Simulation summary

Task: estimate the HSE06 result for Zn₃S₂Te (space group P6₃mc).
Answer: calculated energy gap 1.19 eV

Task: estimate the HSE06 result for the KRhSe₂(101̄0) surface (space group P3̄m1) (thickness t = 6.6 Å).
Answer: surface formation energy 0.56 J/m^2